Computed values

We ran rev-vdW-DF2 on WVSe₂Te₂ in #187 (cell parameters taken from WMoSe₂Te₂) and found that its average DOS within approximately ±0.2 eV of the Fermi level is 0.334 states/eV per atom, its spin polarization near E_F is -20.24 % and its maximum spin magnetic moment on a single atom is 0.802 μ_B.
We ran PBEsol on Hf₈Al₄CN₃ in #164 ((0001) biaxial strain, ε_∥ = +4.5%, ε_⊥ = 0) and found that its average DOS within approximately ±0.4 eV of the Fermi level is 0.348 states/eV per atom, its E(ε) − E(0) is 65.93 meV atom⁻¹ and its mean biaxial stress (tension positive) is 14.02 GPa.
We ran PBEsol on Ga₄PAs₂Sb in #160 and found that its lattice parameter a is 4.045 angstrom, its c is 39.69 angstrom, its crystallographic density D_x is 5.151 g/cc, its mean distance to the closest neighbouring atom is 2.440 angstrom, its min. P–1NN distance is 2.345 angstrom and its maximum first-shell bond length around phosphorus is 2.438 angstrom.
We ran PBE on Nb₃TiC₃Si in #156 and found that its V/N is 12 Å³/atom.
When Pb2RuGeO6 in I4/m is calculated with r²SCAN, the calculated band gap E_g is 0.0 eV.
We ran PBE+D3(BJ) on PbZrO₂Br₂ in #99 and found that its lattice parameter a is 3.761 angstrom, its c is 8.680 angstrom, its crystallographic density D_x is 6.630 g/cc and its mean distance to the closest neighbouring atom is 2.505 angstrom.
When InGa₂AlO₆ in #146 is calculated with SevenNet-0 (machine-learned potential), the ΔE_f is -2.0 eV/atom.
We ran PBE on ordered Sn₀.₂₅Ge₀.₇₅ in #164 (biaxially strained by +1.5% in the (0001) plane) and found that its E(ε) − E(0) is 4.333 meV atom⁻¹ and its mean biaxial stress (tension positive) is 1.675 GPa.
We ran PBEsol on rock-salt lanthanum monotelluride in #225 and found that its crystallographic density D_x is 6.785 g/cc, its mean distance to the closest neighbouring atom is 3.195 angstrom, its lattice parameter a is 6.390 angstrom and its average Te-site bond length (6 nearest neighbors) is 3.195 angstrom. As measured, it has a density of 6.68 g/cm³ (cubic, theoretical density) and a = 6.409 Å (NaCl type).
We ran PBEsol on HfSnO₄ in #14 and found that its min. Hf–1NN distance is 2.074 angstrom and its maximum first-shell bond length around hafnium is 2.084 angstrom.
When InS (indium(II) sulfide) in #140 is calculated with MACE-MPA-0 (machine-learned potential), the lowest Γ-point phonon frequency excluding acoustic modes (imaginary reported as negative) is -32.11 1/cm.
When TaNbC in #156 (biaxially strained by -0.75% in the (0001) plane) is calculated with LDA, the average DOS within approximately ±0.2 eV of the Fermi level is 0.317 states/eV per atom, the E(ε) − E(0) is 2.411 meV atom⁻¹ and the mean biaxial stress (tension positive) is -4.206 GPa.